Relaxed structures from a DFT study of interstitial Mn in InAl3P4 (P-43m)

They can include metastable forms and reference structures, such as a clean host or a free molecule. Learned potentials proposed many of the starting structures, and made any amorphous part.

A periodic cell (Al18In6MnP24, charge +1, atomic moments summing to 3.7 μB), relaxed in r2SCAN:
49
Lattice="-5.5794 -5.5794 5.5794 -5.5794 5.5794 5.5794 -5.5794 0 -11.1589" pbc="T T T"
P -7.035 -1.455 -9.695
P -7.054 1.447 -7.04
Al -8.38 -2.763 -5.642
In -5.518 0.049 -5.644
Al -8.384 2.778 -5.582
P -6.98 -1.43 -4.181
P -9.718 -4.173 -4.135
P -9.713 1.449 -4.127
Al -11.23 -2.768 -2.801
Mn -8.367 -2.779 -2.792
Al -8.372 0.023 -2.79
Al -2.782 -0.001 -2.789
Al -11.167 2.779 -2.798
Al -5.577 2.779 -2.781
P -12.625 1.449 -1.468
P -7.031 1.449 -1.452
P -7.029 -4.173 -1.442
P -9.76 -1.435 -1.401
P -4.106 -1.442 -1.439
P -9.714 4.079 -1.444
In -5.572 0.006 -0.001
Al -8.357 2.778 0.006
Al -8.362 -2.764 0.065
In -11.221 0.051 0.061
P -12.606 -1.496 1.443
P -9.699 -4.13 1.467
P -7.017 -1.433 1.465
P -9.688 1.447 1.463
P -4.126 1.46 1.454
P -7.041 4.12 1.458
Al -5.582 -2.789 2.79
Al -13.952 -0.107 2.79
Al -8.362 -0.001 2.802
Al -2.799 0 2.777
Al -11.095 2.813 2.798
Al -5.582 2.783 2.789
P -7.047 -4.108 4.116
P -9.703 -1.458 4.113
P -4.141 -1.437 4.111
P -7.038 1.46 4.126
P -4.119 4.116 4.119
In -5.633 5.539 5.524
Al -8.381 -2.792 5.577
In -11.105 -0.039 5.629
In -5.586 0.006 5.573
Al -8.361 2.788 5.584
P -7.054 -1.437 7.015
P -9.696 1.472 7.045
Al -8.381 -0.002 8.367

A periodic cell (Al18In6MnP24, charge -1, atomic moments summing to 2.9 μB), relaxed in r2SCAN:
49
Lattice="-5.5794 -5.5794 5.5794 -5.5794 5.5794 5.5794 -5.5794 0 -11.1589" pbc="T T T"
Al -8.379 -0.004 -8.357
P -7.031 1.444 -7.041
Al -8.369 -2.801 -5.579
In -11.156 -0.015 -5.572
In -5.575 -0.014 -5.596
Al -8.37 2.756 -5.581
P -9.732 -4.131 -4.121
P -7.025 -1.46 -4.135
P -9.709 1.444 -4.12
P -12.637 4.095 -4.091
Al -11.176 -2.797 -2.807
Al -8.357 -0.003 -2.808
Al -2.799 0.012 -2.8
Al -11.147 2.779 -2.773
P -7.023 -4.121 -1.465
P -9.676 -1.485 -1.494
P -4.12 -1.45 -1.458
P -12.588 1.443 -1.462
P -7.032 1.466 -1.471
P -9.688 4.121 -1.46
P -15.279 -1.444 -1.443
Al -8.355 -2.792 -0.013
Mn -13.946 0.013 -0.004
In -11.056 -0.012 -0.027
In -5.576 0.015 -0.007
In -0.097 -0.012 0.018
Al -8.353 2.8 -0.005
P -9.703 -4.119 1.432
P -12.616 -1.441 1.436
P -7.031 -1.446 1.45
P -9.678 1.471 1.458
P -4.128 1.464 1.466
P -7.03 4.14 1.46
Al -11.155 -2.779 2.762
Al -5.579 -2.787 2.795
Al -13.952 0.008 2.787
Al -8.354 0.013 2.793
Al -11.158 2.792 2.779
Al -5.583 2.8 2.81
P -7.059 -4.11 4.117
P -4.127 -1.464 4.128
P -9.701 -1.443 4.108
P -7.032 1.46 4.144
Al -8.385 -2.78 5.58
In -11.155 0.005 5.572
Al -8.38 2.786 5.59
P -7.048 -1.456 7.03
P -9.716 1.458 7.039
Al -8.367 0.005 8.362

A periodic cell (Al18In6MnP24, atomic moments summing to 3.3 μB), relaxed in r2SCAN with forces of up to 0.15 eV/Å left:
49
Lattice="-5.5794 -5.5794 5.5794 -5.5794 5.5794 5.5794 -5.5794 0 -11.1589" pbc="T T T"
P -7.02 1.431 -7.049
Al -8.359 -2.735 -5.598
In -5.568 -0.006 -5.585
Al -8.361 2.744 -5.602
P -9.69 -4.149 -4.148
P -7.019 -1.448 -4.124
P -9.697 1.439 -4.134
P -12.636 4.093 -4.09
Al -11.171 -2.806 -2.801
Al -8.353 0.005 -2.799
Al -2.802 0.006 -2.797
Al -11.13 2.773 -2.794
P -9.676 -1.487 -1.492
P -4.118 -1.452 -1.454
P -12.602 1.473 -1.461
P -7.028 1.469 -1.467
P -9.701 4.114 -1.453
P -7.007 -4.113 -1.45
Al -8.352 -2.789 -0.006
Mn -13.947 0.006 -0.009
In -11.059 -0.004 -0.034
In -5.577 0.005 -0.008
In -0.123 -0.029 -0.016
Al -8.354 2.799 -0.006
P -9.697 -4.117 1.437
P -12.625 -1.441 1.456
P -7.033 -1.446 1.453
P -9.682 1.467 1.453
P -4.133 1.462 1.459
P -7.04 4.143 1.453
Al -11.138 -2.785 2.78
Al -5.583 -2.787 2.792
Al -8.357 0.007 2.79
Al -2.806 0.001 2.792
Al -11.149 2.796 2.783
Al -5.608 2.789 2.785
Al -13.936 0.003 2.85
P -7.066 -4.102 4.115
P -9.7 -1.44 4.114
P -4.143 -1.443 4.12
P -7.04 1.46 4.138
P -4.145 4.108 4.128
Al -8.389 -2.777 5.585
In -11.147 0 5.584
In -5.594 -0.004 5.586
Al -8.382 2.782 5.59
P -7.044 -1.464 7.04
P -9.709 1.455 7.051
Al -8.37 -0.005 8.367

A periodic cell (Al18In6MnP24, charge +2, atomic moments summing to 4.3 μB), relaxed in r2SCAN:
49
Lattice="-5.5794 -5.5794 5.5794 -5.5794 5.5794 5.5794 -5.5794 0 -11.1589" pbc="T T T"
P -7.022 1.426 -7.048
Al -8.367 -2.685 -5.581
In -5.565 0.001 -5.571
Al -8.368 2.687 -5.582
P -9.704 -4.137 -4.134
P -7.014 -1.445 -4.116
P -9.714 1.427 -4.114
Al -11.198 -2.765 -2.77
Al -5.57 -2.785 -2.783
Al -8.341 0.007 -2.791
Al -2.811 0 -2.797
Al -11.12 2.815 -2.815
Al -5.533 2.764 -2.759
P -15.278 -1.452 -1.45
P -9.663 -1.489 -1.493
P -4.125 -1.448 -1.456
P -12.614 1.442 -1.452
P -7.03 1.468 -1.46
P -7.015 -4.116 -1.445
P -9.705 4.108 -1.435
Al -8.345 -2.793 0.01
Mn -13.948 0.001 -0.004
In -10.986 -0.008 -0.005
In -5.578 0.003 -0.006
In -0.17 -0.011 -0.004
Al -8.342 2.793 0.009
P -9.701 -4.115 1.441
P -12.616 -1.45 1.443
P -7.029 -1.445 1.45
P -1.494 -1.488 1.487
P -9.671 1.477 1.477
P -4.129 1.465 1.454
P -7.036 4.145 1.458
Al -5.589 -2.786 2.778
Al -8.345 0.001 2.791
Al -2.816 0.007 2.787
Al -5.624 2.763 2.752
Al -13.943 0.001 2.891
P -7.068 -4.103 4.1
P -4.14 -1.45 4.109
P -9.696 -1.437 4.114
P -7.034 1.465 4.135
Al -8.395 -2.786 5.568
In -11.156 -0.014 5.574
In -5.586 0.001 5.561
Al -8.39 2.785 5.565
P -7.028 -1.467 7.006
P -9.724 1.464 7.019
Al -8.374 0.001 8.26

A periodic cell (Al36In12MnP48, charge +1, atomic moments summing to 3.7 μB), relaxed in r2SCAN with forces of up to 0.13 eV/Å left:
97
Lattice="5.5794 11.1589 5.5794 5.5794 5.5794 -11.1589 -5.5794 11.1589 -5.5794" pbc="T T T"
P 1.458 18.18 -15.241
Al 2.768 16.737 -13.841
P 1.437 15.257 -12.589
P 4.132 18.201 -12.601
P 4.111 23.769 -12.618
In -0.007 11.169 -11.163
Al -2.784 13.946 -11.162
Al 2.794 13.937 -11.15
Al 2.781 19.521 -11.15
In 5.566 22.307 -11.164
In -0.006 16.738 -11.148
In 5.58 16.734 -11.144
P 4.128 9.704 -9.723
P 1.461 12.606 -9.698
P -1.454 15.268 -9.693
P 4.12 15.277 -9.7
P 1.456 18.185 -9.698
P 7.03 18.196 -9.697
P 4.119 20.855 -9.706
P 7.023 23.749 -9.688
Al 5.555 8.389 -8.351
Al 2.801 11.151 -8.378
Al 5.577 13.943 -8.369
Al 0.044 13.968 -8.377
Al 2.792 16.734 -8.365
Al 8.349 16.726 -8.375
Al 0.002 19.523 -8.371
Al 5.571 19.525 -8.366
Al 2.782 22.304 -8.373
Al 8.37 22.299 -8.362
Al 5.577 25.096 -8.364
P 1.485 9.665 -7.062
P 9.67 18.218 -7.062
P 4.123 7.024 -7.045
P 7.034 9.695 -7.036
P -1.427 12.617 -7.042
P 4.116 12.611 -7.043
P 1.462 15.288 -7.016
P 7.028 15.277 -7.033
P 4.113 18.198 -7.033
P 1.45 20.857 -7.034
P 7.021 20.863 -7.031
P 4.111 23.77 -7.046
In 0.005 5.571 -5.574
Al 2.806 8.351 -5.576
Mn -2.774 11.156 -5.563
In 0.156 11.175 -5.609
In 5.577 11.16 -5.584
Al 8.353 13.936 -5.582
Al -2.819 13.979 -5.607
Al 2.808 13.953 -5.579
In 5.575 16.742 -5.585
In -0.009 16.75 -5.579
In 11.045 16.766 -5.583
Al 2.78 19.525 -5.58
Al 8.348 19.535 -5.576
P 1.463 7.032 -4.124
P -1.468 9.717 -4.15
P 4.129 9.697 -4.13
P 1.487 12.631 -4.097
P 7.034 12.607 -4.122
P -1.465 15.276 -4.139
P 4.132 15.283 -4.124
P 9.689 15.264 -4.115
P 1.454 18.198 -4.11
P 7.036 18.19 -4.121
P 4.12 20.861 -4.126
Al 2.796 5.574 -2.785
Al 0.023 8.366 -2.782
Al 2.809 11.146 -2.781
Al -0.011 13.947 -2.795
Al 5.582 13.944 -2.792
Al 2.78 16.718 -2.795
Al 8.355 16.728 -2.784
Al -0.03 19.51 -2.803
Al 5.573 19.517 -2.798
Al 2.779 22.331 -2.839
P 1.437 4.131 -1.466
P -1.463 7.048 -1.475
P 4.116 7.042 -1.461
P 1.456 9.711 -1.453
P 4.123 12.62 -1.458
P 1.443 15.273 -1.459
P 4.128 18.172 -1.475
P 7.033 15.274 -1.449
P 1.46 20.848 -1.427
In -0.001 5.601 -0.005
Al 2.789 8.368 0
In 5.577 11.158 -0.01
Al 2.78 13.94 -0.003
Al 2.791 19.419 0.004
P 4.116 15.278 1.447
P 1.46 7.039 1.456
P 4.124 9.712 1.454
P 7.029 12.624 1.451
Al 2.781 5.569 2.781
Al 5.575 13.953 2.781

A periodic cell (Al36In12MnP48, charge -1, atomic moments summing to 2.8 μB), relaxed in r2SCAN with forces of up to 0.12 eV/Å left:
97
Lattice="5.5794 11.1589 5.5794 5.5794 5.5794 -11.1589 -5.5794 11.1589 -5.5794" pbc="T T T"
Al 0.008 13.956 -13.94
P 1.451 15.296 -12.61
P 4.152 18.175 -12.584
In 0.005 11.175 -11.157
Al 2.785 13.957 -11.167
In 0.003 16.75 -11.162
Al 2.788 19.527 -11.154
Al 2.798 8.382 -11.147
P 4.133 9.714 -9.699
P 1.464 12.627 -9.699
P 7.035 12.622 -9.702
P -1.452 15.29 -9.702
P 4.115 15.277 -9.695
P 1.452 18.196 -9.704
P 4.125 20.872 -9.709
Al 2.796 5.584 -8.358
Al 0.007 8.376 -8.367
Al 5.577 8.365 -8.365
Al -2.778 11.163 -8.363
Al 2.79 11.156 -8.373
Al -0.002 13.949 -8.369
Al 5.578 13.942 -8.372
Al 2.783 16.742 -8.379
Al 0.002 19.524 -8.377
Al 5.577 19.54 -8.376
Al 2.794 22.312 -8.369
P 4.12 7.04 -7.029
P 1.457 9.71 -7.032
P 7.008 9.744 -7.006
P -1.449 12.62 -7.04
P 4.113 12.623 -7.043
P 1.464 15.279 -7.043
P 7.034 15.277 -7.033
P 4.12 18.201 -7.048
P 1.451 20.863 -7.035
P 7.036 20.865 -7.032
P 4.115 23.783 -7.038
Al 2.792 2.796 -5.571
In 0.002 5.595 -5.575
Al -2.781 8.377 -5.57
Al 2.79 8.369 -5.583
In -0.004 11.172 -5.577
In 5.545 11.177 -5.557
Al -2.785 13.944 -5.584
Al 2.781 13.945 -5.577
Al 8.37 13.942 -5.576
In 5.579 16.745 -5.582
In 0.023 16.757 -5.614
Al 2.793 19.531 -5.582
P -4.157 12.597 -4.16
P -1.426 15.326 -4.154
P 1.461 7.047 -4.117
P -1.449 9.717 -4.129
P 4.116 9.699 -4.117
P 1.456 12.616 -4.126
P 7.035 12.615 -4.115
P 4.124 15.284 -4.129
P 9.695 15.277 -4.115
P 1.464 18.195 -4.123
P 7.041 18.197 -4.12
P 4.129 20.865 -4.129
Al 0.011 2.803 -2.781
Al -2.787 5.584 -2.787
Al 2.787 5.576 -2.789
Al -0.006 8.376 -2.795
Al -2.79 11.162 -2.791
Al 2.781 11.162 -2.797
Al 0.003 13.947 -2.793
Mn -2.783 13.955 -2.796
Al 5.577 13.953 -2.786
Al 2.789 16.732 -2.786
Al 0.003 19.522 -2.788
P -1.456 7.043 -1.457
P 4.116 7.044 -1.464
P 1.466 9.697 -1.466
P 4.112 12.623 -1.459
P 1.448 15.291 -1.456
P 7.032 15.286 -1.45
P -1.459 18.204 -1.459
P 4.119 18.204 -1.464
P 1.466 20.857 -1.464
P 1.461 4.134 -1.448
In 0.007 5.581 0.006
Al 2.785 8.362 0
In 0.024 11.126 0.023
In 5.577 11.166 -0.001
Al 2.782 13.961 -0.003
In -0.005 16.744 -0.006
P 4.125 9.698 1.453
P 1.464 12.621 1.464
P 7.038 12.617 1.462
P 4.127 15.286 1.456
P 1.458 18.2 1.458
Al 2.789 5.594 2.789
Al 2.79 11.152 2.79
P 4.112 12.628 4.112
In 5.553 11.135 5.553

A periodic cell (Al36In12MnP48, atomic moments summing to 3.1 μB), relaxed in r2SCAN:
97
Lattice="5.5794 11.1589 5.5794 5.5794 5.5794 -11.1589 -5.5794 11.1589 -5.5794" pbc="T T T"
P 1.422 18.165 -15.255
Al 2.791 16.661 -13.944
P 4.117 12.613 -12.616
P 1.438 15.262 -12.598
P 4.093 18.152 -12.572
In 0.007 11.174 -11.163
Al -2.79 13.946 -11.155
Al 2.791 13.943 -11.155
In -0.004 16.74 -11.155
Al 2.791 19.525 -11.085
P 4.113 9.713 -9.716
P 1.46 12.617 -9.694
P 7.035 12.614 -9.693
P -1.456 15.28 -9.703
P 4.143 15.289 -9.724
P 1.442 18.185 -9.68
P 4.14 20.873 -9.691
P 7.036 23.771 -9.701
Al 5.511 8.369 -8.365
Al 2.782 11.149 -8.368
Al -2.783 11.157 -8.37
Al -0.008 13.943 -8.37
Al 5.578 13.948 -8.371
Al 2.809 16.732 -8.384
Al 5.584 19.528 -8.363
Al 2.79 22.309 -8.363
Al 5.577 25.101 -8.37
P 1.478 15.271 -7.061
P 4.1 7.025 -7.026
P 1.451 9.699 -7.031
P 7.01 9.697 -7.007
P -1.464 12.618 -7.031
P 4.104 12.626 -7.048
P 7.032 15.282 -7.033
P 4.119 18.2 -7.04
P 1.452 20.86 -7.034
P 7.036 20.865 -7.033
P 4.113 23.776 -7.04
In 0.087 16.808 -5.661
In 0.004 5.586 -5.583
Al 2.785 8.367 -5.575
In -0.003 11.168 -5.578
In 5.561 11.216 -5.566
Al 2.78 13.948 -5.569
Al 8.372 13.948 -5.581
Al -2.753 13.979 -5.566
In 5.577 16.743 -5.582
Al 2.804 19.542 -5.577
Al 8.363 19.526 -5.579
P -1.374 15.383 -4.212
P 1.46 7.032 -4.118
P -1.443 9.687 -4.138
P 4.133 9.715 -4.144
P 1.448 12.617 -4.115
P 7.049 12.624 -4.109
P 4.127 15.278 -4.128
P 9.713 15.287 -4.132
P 1.485 18.207 -4.115
P 7.037 18.192 -4.121
P 4.139 20.874 -4.128
Al 0.006 2.794 -2.791
Al 2.786 5.564 -2.787
Al -0.001 8.357 -2.789
Al 5.572 8.38 -2.796
Al 2.791 11.158 -2.798
Mn -2.748 13.95 -2.811
Al -0.024 13.975 -2.822
Al 5.58 13.953 -2.782
Al -2.755 16.738 -2.823
Al 2.791 16.719 -2.787
Al 8.369 16.729 -2.794
Al 0 19.519 -2.796
Al 5.58 19.526 -2.791
P 4.112 7.049 -1.476
P 1.478 9.681 -1.471
P 4.119 12.616 -1.464
P 1.442 15.273 -1.46
P 7.038 15.282 -1.452
P -1.461 18.195 -1.461
P 4.12 18.191 -1.465
P 1.466 20.849 -1.466
P 1.457 4.117 -1.444
In 0.009 5.581 0.001
Al 2.797 8.357 0.01
In 0.067 11.137 0.009
In 5.579 11.164 -0.002
Al 2.792 13.954 -0.007
In 0 16.739 -0.011
Al 2.791 19.516 0
P 4.13 15.284 1.448
P 4.128 9.704 1.455
P 1.474 12.627 1.466
P 7.037 12.613 1.46
Al 2.79 11.153 2.792
Al 2.792 16.732 2.786
P 4.114 12.627 4.111
In 5.565 11.141 5.529

A periodic cell (Al36In12MnP48, charge +2, atomic moments summing to 4.3 μB), relaxed in r2SCAN:
97
Lattice="5.5794 11.1589 5.5794 5.5794 5.5794 -11.1589 -5.5794 11.1589 -5.5794" pbc="T T T"
P 1.438 15.264 -12.599
In -0.003 11.165 -11.162
Al 2.79 13.932 -11.158
In -0.008 16.74 -11.159
Al 2.792 19.528 -11.054
P 4.107 9.722 -9.722
P 1.455 12.616 -9.703
P -1.455 15.284 -9.711
P 4.109 15.278 -9.699
P 1.443 18.178 -9.683
P 4.141 20.878 -9.687
Al 5.476 8.372 -8.371
Al 2.771 11.156 -8.369
Al 0 13.952 -8.388
Al 5.582 13.962 -8.362
Al 2.797 16.736 -8.355
Al 0.005 19.536 -8.357
Al 5.583 19.528 -8.352
Al 2.789 22.315 -8.351
Al 5.576 25.09 -8.371
P -1.446 12.606 -7.06
P 4.112 12.625 -7.057
P 4.099 7.026 -7.026
P 1.45 9.704 -7.036
P 7 9.738 -6.999
P 1.46 15.265 -7.039
P 7.032 15.289 -7.031
P 4.12 18.197 -7.036
P 1.454 20.863 -7.028
P 7.032 20.866 -7.032
P 4.117 23.778 -7.035
Al -2.791 13.951 -5.684
In 0.077 16.823 -5.654
In -0.002 5.585 -5.584
Al 2.772 8.372 -5.58
In 0.001 11.161 -5.588
Al 2.802 13.957 -5.575
Al 8.361 13.961 -5.575
In 5.579 16.748 -5.578
Al 2.798 19.535 -5.58
Al 8.351 19.527 -5.581
In 5.506 11.243 -5.504
P -4.156 12.582 -4.157
P -1.418 15.318 -4.161
P 1.457 7.036 -4.125
P -1.439 9.685 -4.142
P 4.121 9.686 -4.121
P 1.477 12.598 -4.137
P 7.052 12.624 -4.109
P 4.132 15.283 -4.127
P 9.698 15.28 -4.108
P 1.472 18.204 -4.107
P 7.034 18.198 -4.121
P 4.129 20.863 -4.13
Al 2.79 5.577 -2.809
Al 0.001 8.353 -2.79
Al -2.79 11.053 -2.79
Al 2.805 11.156 -2.784
Al 0.106 13.948 -2.788
Mn -2.785 13.951 -2.788
Al 5.579 13.956 -2.782
Al 2.809 16.735 -2.791
Al 8.348 16.734 -2.791
Al 0.004 19.541 -2.798
Al 5.577 19.53 -2.794
Al 2.789 22.313 -2.812
P 1.438 4.142 -1.473
P -1.464 7.036 -1.465
P 4.103 7.046 -1.469
P 1.462 9.697 -1.471
P 4.124 12.618 -1.46
P 7.03 15.283 -1.452
P 4.124 18.198 -1.464
P 1.473 20.859 -1.462
P -1.421 12.579 -1.421
P 1.474 15.298 -1.439
P -1.443 18.219 -1.444
In -0.008 5.591 -0.009
Al 2.798 8.382 0.002
In 5.582 11.169 -0.002
Al 2.808 13.948 0.003
Al 8.366 13.95 -0.003
In 0.006 16.748 0.005
Al 2.789 19.51 -0.004
In 0.079 11.092 0.078
P 1.442 7.055 1.442
P 4.129 9.71 1.452
P 1.47 12.632 1.469
P 7.038 12.618 1.454
P 4.128 15.287 1.45
P 1.461 18.193 1.461
Al 2.791 5.682 2.79
Al 2.792 11.152 2.791
Al 5.579 13.948 2.771
Al 2.788 16.726 2.787
P 4.11 12.636 4.11
In 5.502 11.092 5.5

A periodic cell (Al36In12MnP48, atomic moments summing to 3.1 μB), relaxed in r2SCAN with forces of up to 0.16 eV/Å left:
97
Lattice="5.5794 11.1589 5.5794 5.5794 5.5794 -11.1589 -5.5794 11.1589 -5.5794" pbc="T T T"
P 1.448 18.182 -15.266
Al 0.005 13.944 -13.947
Al 2.782 16.727 -13.938
P 4.117 12.618 -12.61
P 1.451 15.28 -12.604
P 4.106 18.188 -12.609
In 0.013 11.177 -11.156
In 5.572 11.161 -11.157
Al -2.779 13.947 -11.153
Al 2.787 19.541 -11.17
Al 2.786 13.951 -11.147
In 0.002 16.733 -11.143
P 4.123 9.698 -9.701
P 1.46 12.623 -9.684
P -1.442 15.266 -9.685
P 4.131 15.293 -9.711
P 1.461 18.214 -9.715
P 4.13 20.861 -9.712
P 7.039 23.768 -9.697
Al 5.581 8.366 -8.366
Al 2.788 11.159 -8.368
Al 5.576 13.951 -8.372
Al 2.819 16.778 -8.395
Al 5.596 19.54 -8.37
Al 2.795 22.309 -8.372
Al 0.036 13.969 -8.332
P 1.475 9.67 -7.053
P 7.059 9.716 -7.069
P 1.52 15.346 -7.088
P 4.127 7.022 -7.044
P -1.474 12.595 -6.998
P 4.114 12.621 -7.048
P 7.035 15.276 -7.038
P 4.139 18.216 -7.043
P 1.455 20.864 -7.033
P 7.044 20.872 -7.031
P 4.121 23.774 -7.04
In 0.005 5.584 -5.586
Al 2.803 8.347 -5.582
In -0.004 11.034 -5.586
In 5.595 11.174 -5.61
Al -2.856 13.923 -5.593
Mn 0.019 13.947 -5.602
Al 8.374 13.943 -5.586
Al 2.777 13.973 -5.618
In 5.572 16.733 -5.59
In 0.056 16.827 -5.639
Al 2.804 19.536 -5.584
Al 8.369 19.523 -5.58
P 4.143 9.704 -4.157
P -1.414 15.252 -4.162
P 1.465 7.031 -4.117
P -1.476 9.673 -4.102
P 1.413 12.605 -4.122
P 7.045 12.612 -4.128
P 4.117 15.273 -4.136
P 9.714 15.273 -4.133
P 1.482 18.208 -4.112
P 7.045 18.177 -4.128
P 4.146 20.86 -4.131
Al -2.78 5.574 -2.79
Al 2.795 5.559 -2.791
Al 0.005 8.356 -2.78
Al 5.586 8.378 -2.801
Al 2.804 11.149 -2.818
Al 5.582 13.948 -2.803
Al -2.767 16.745 -2.824
Al 2.796 16.722 -2.795
Al 8.374 16.719 -2.794
Al 0.011 19.537 -2.794
Al 5.586 19.508 -2.804
Al 2.808 22.304 -2.799
Al 0.013 13.932 -2.714
P 1.444 4.126 -1.459
P 4.108 7.054 -1.482
P 1.463 9.715 -1.475
P 4.116 12.619 -1.478
P 7.037 15.273 -1.454
P -1.448 18.195 -1.476
P 4.12 18.194 -1.466
P 1.468 20.867 -1.457
P 1.467 15.289 -1.443
In 0.002 0.003 -0.006
Al 2.789 8.38 -0.01
In 0.009 11.165 -0.006
In 5.579 11.173 -0.005
Al 2.797 13.944 0.001
In 0 16.746 0.001
Al 2.783 19.515 -0.001
P 1.461 7.041 1.444
P 4.13 9.704 1.447
P 4.134 15.282 1.449
P 1.466 12.617 1.458
P 7.051 12.613 1.463
Al 2.791 11.15 2.789
Al 5.581 13.943 2.784
P 4.12 12.617 4.115

A periodic cell (Al18In6MnP24, atomic moments summing to 2.7 μB), relaxed in r2SCAN:
49
Lattice="-5.5794 -5.5794 5.5794 -5.5794 5.5794 5.5794 -5.5794 0 -11.1589" pbc="T T T"
P -7.039 1.444 -7.083
Al -8.354 -2.757 -5.653
In -5.5 0.061 -5.647
Al -8.366 2.776 -5.633
P -7.003 -1.403 -4.27
P -9.721 1.472 -4.171
P -9.644 -4.07 -4.105
Al -11.211 -2.764 -2.825
Al -8.395 0.044 -2.846
Al -2.756 0.001 -2.807
Al -11.173 2.778 -2.813
Mn -7.962 -2.44 -2.405
P -9.831 -1.423 -1.466
P -4.086 -1.435 -1.465
P -12.621 1.441 -1.486
P -7.035 1.455 -1.488
P -9.708 4.089 -1.49
Al -8.351 -2.772 0.023
In -16.699 0.019 -0.003
In -5.582 -0.004 -0.032
In -11.176 0.06 0.041
Al -8.351 2.795 -0.029
P -12.617 -1.485 1.403
P -1.437 -1.436 1.435
P -9.674 1.475 1.447
P -4.125 1.458 1.427
P -7.018 4.123 1.434
P -9.676 -4.115 1.452
P -7.022 -1.436 1.455
Al -11.163 -2.79 2.76
Al -5.579 -2.78 2.766
Al -13.935 -0.069 2.766
Al -8.361 0.006 2.782
Al -2.795 -0.002 2.754
Al -11.103 2.812 2.785
Al -5.58 2.783 2.771
P -7.007 -4.124 4.109
P -9.697 -1.468 4.086
P -4.134 -1.447 4.079
P -12.59 1.302 4.122
P -7.03 1.459 4.112
Al -8.376 -2.804 5.537
In -5.578 -0.007 5.548
In -11.081 -0.019 5.608
Al -8.342 2.808 5.56
P -7.062 -1.45 6.975
P -9.671 1.483 7.029
Al -8.362 -0.007 8.343
P -9.7 -1.451 9.674

A periodic cell (Al18In6MnP24, charge +2, atomic moments summing to 4.3 μB), relaxed in r2SCAN:
49
Lattice="-5.5794 -5.5794 5.5794 -5.5794 5.5794 5.5794 -5.5794 0 -11.1589" pbc="T T T"
P -7.029 1.446 -7.063
Al -8.372 2.793 -5.676
Al -8.39 -2.79 -5.587
In -5.643 0.068 -5.513
P -9.74 1.418 -4.156
P -9.721 -4.12 -4.144
P -12.624 -1.458 -4.103
P -7.03 -1.487 -4.135
Al -11.159 -2.792 -2.807
Al -5.58 -2.789 -2.771
Al -8.37 -0.098 -2.787
Al -2.764 0.003 -2.767
Al -11.266 2.792 -2.794
Mn -8.367 2.788 -2.789
P -4.11 -1.461 -1.474
P -12.652 1.439 -1.45
P -7.016 -4.12 -1.433
P -9.71 -1.491 -1.442
P -6.999 1.418 -1.419
P -9.74 4.155 -1.421
In -11.091 0.068 -0.066
Al -8.347 -2.79 0.011
In -0.013 0.002 -0.013
In -5.502 -0.081 0.073
Al -8.364 2.792 0.101
P -12.576 -1.421 1.424
P -1.473 -1.444 1.434
P -9.667 -4.137 1.456
P -7.042 -1.46 1.475
P -9.71 1.447 1.489
P -4.123 1.47 1.464
P -7.022 4.139 1.469
Al -11.052 -2.786 2.799
Al -5.58 -2.807 2.792
Al -8.357 -0.001 2.805
Al -2.799 -0.001 2.775
Al -13.949 0.1 2.792
Al -5.58 2.793 2.791
P -7.034 -4.114 4.135
P -4.114 -1.462 4.105
P -9.682 -1.444 4.149
P -7.035 1.471 4.12
In -5.652 -0.082 5.506
Al -8.36 -2.797 5.589
In -11.146 -0.001 5.593
Al -8.377 2.782 5.576
P -9.705 1.465 7.029
Al -8.394 0.001 8.35
P -9.717 -1.443 9.694

A periodic cell (Al18In6MnP24, charge +2, net moment 5 μB), relaxed in HSE06:
49
Lattice="-5.5794 -5.5794 5.5794 -5.5794 5.5794 5.5794 -5.5794 0 -11.1589" pbc="T T T"
P -7.048 -1.461 -9.689
P -7.075 1.445 -7.033
Al -8.378 -2.784 -5.681
In -5.51 0.074 -5.658
Al -8.392 2.79 -5.584
P -9.751 -4.171 -4.169
P -6.989 -1.411 -4.168
P -9.726 1.46 -4.145
Al -11.268 -2.786 -2.798
Mn -8.369 -2.791 -2.791
Al -2.778 -0.002 -2.777
Al -8.371 0.102 -2.791
Al -11.164 2.788 -2.808
Al -5.579 2.789 -2.772
P -12.614 1.447 -1.487
P -6.991 -4.17 -1.409
P -9.751 -1.414 -1.412
P -4.104 -1.443 -1.434
P -7.017 1.459 -1.435
P -9.711 4.087 -1.446
In -5.566 -0.001 0.009
Al -8.348 2.788 0.007
Al -8.366 -2.786 0.103
In -11.23 0.075 0.072
P -12.609 -1.488 1.446
P -9.711 -4.135 1.487
P -7.019 -1.439 1.468
P -9.668 1.445 1.454
P -4.128 1.462 1.453
P -7.047 4.119 1.47
Al -5.582 -2.792 2.789
Al -13.951 -0.098 2.79
Al -8.349 0 2.808
Al -2.812 0 2.769
Al -11.053 2.794 2.798
Al -5.583 2.776 2.788
P -7.042 -4.107 4.118
P -9.691 -1.462 4.107
P -4.143 -1.44 4.108
P -7.034 1.461 4.128
In -5.662 5.494 5.494
Al -8.381 -2.799 5.578
In -5.594 -0.002 5.568
Al -8.36 2.781 5.582
In -11.076 -0.084 5.659
P -7.058 -1.443 7.014
P -9.7 1.473 7.041
Al -8.384 -0.002 8.356
P -9.694 -1.465 9.685
